formula; space group; system; functional; bulk modulus K [GPa]
PtSe₂O₈; C2/m, No. 12; constrained to the PtS₂O₈ lattice; rev-vdW-DF2; 35